First-principles data

PBEsol+U run on InGaAl2O6 (space group R-3), Ti substituting for In, 1 in 4 finished: net spin moment of the cell = 0.999 μB, largest spin moment on one atom = 0.897 μB
PBEsol+DMFT run on tetragonal perovskite SrHfO₃, Rh dopant on a Hf site, sublattice concentration 1/6 finished: largest lasting moment of a d shell in the paramagnet = 0.813 μB, largest instantaneous moment of a d shell = 1.400 μB
rVV10 run on ZrSn₃S₇Se (space group Pm), isolated sheet, 1 layer thick finished: ionization energy = 6.26 eV
r2SCAN+rVV10 run on WMo3Se2Te6 (space group Cm), neutral Se vacancy (site 1 of 2), 24-atom cell, from the pure elements finished: defect formation energy = 3.65 eV
r2SCANh run on La₃AlGa₄SnO₁₄ (space group P3) finished: calculated band gap = 5.16 eV
GGA-PBEsol run on HfTi4MoN6 (space group C2/m), (100) surface, 4.5 Å film finished: surface energy = 2.94 J/m2
r²SCAN run on PbRuTeO₆ (space group P312), neutral native Pb interstitial, 27-atom supercell finished: net spin moment of the cell = 4 μB, largest spin moment on one atom = 1.183 μB
HSE12 run on Nb₆Mo₅Pt (space group Immm), (001) surface, 6.8 Å thick film finished: work function = 4.76 eV
LDA run on Cu₃BiS₄ (space group P-43m) finished: density of states within about 0.4 eV of the Fermi level = 0.570 states/eV per atom
r²SCAN run on PtNiCu₂ (space group I4/mmm), Pd dopant on a Ni site, sublattice concentration 1/8 (remark: doubtful: two programs disagree under PBEsol) finished: net spin moment of the cell = 3.904 μB
r²SCAN run on TaPd6Cu5 (space group Cmmm), (010) surface, 11.8 Å film finished: surface energy = 1.60 J/m2
SCAN+rVV10 run on TaAu₅ (space group C2/m), (110) surface, 11.1 Å thick film finished: density of states within about 0.2 eV of the Fermi level = 0.470 states/eV per atom
r2SCAN-L run on W2SeTe3 (space group Pm), sheet, 4 layers (remark: doubtful) finished: work function = 4.39 eV
SCAN+rVV10 run on HfNb2Sn (space group P21/m), (010) surface, 5.4 Å film (remark: doubtful: it includes the strain energy of another functional's geometry) finished: surface energy = 2.26 J/m2
HSE run on Pd₇BiTe₂ (space group I4/mmm), (100) surface, 8.7 Å thick film finished: calculated band gap = 0.00 eV
LDA run on CrAs₂ (space group C2/m) finished: density of states within about 0.2 eV of the Fermi level = 0.478 states/eV per atom
PET-OMat-S (machine-learned potential) run on YCo3 (space group C2/m), neutral Co vacancy (site 1 of 3), 36-atom cell, Y-rich finished: defect formation energy = 1.35 eV
TASK run on Mg₂Cd₃SeTe₄ (space group R3m), (11-20) surface, 4.5 Å thick film finished: electron affinity = 2.34 eV
r²SCAN run on C40 CrSi₂ (space group P6₂22), Mg dopant on a Si site, sublattice concentration 1/18 finished: substitution energy = 1.56 eV
r²SCAN run on VCo₂Si₃ (space group R3m), (11-20) surface, 7.5 Å thick film finished: surface energy = 2.28 J/m2
r²SCAN run on HfB (space group Cmcm), (001) surface, 6.4 Å thick film finished: surface energy = 2.82 J/m2
r²SCAN run on GaBPSb (space group P3m1), neutral Sb antisite on the B site, relative to the pure elements, supercell of 36 atoms finished: defect formation energy = 3.02 eV
r2SCANh run on HfCrFeAl (space group F-43m), Os dopant on a Fe site, sublattice concentration 1/8 (remark: doubtful) finished: calculated widest gap near the Fermi level = 1.239 eV, calculated gap between filled and empty levels = 1.239 eV, net spin moment of the cell = 24 μB, largest spin moment on one atom = 3.727 μB
HSE06+D3(BJ) run on Cu2HfSe3 (space group P21/m), neutral Se vacancy (next to 3 Cu and 1 Hf), 24-atom cell, from the pure elements (remark: doubtful: it includes the strain energy of another functional's geometry) finished: defect formation energy = 3.76 eV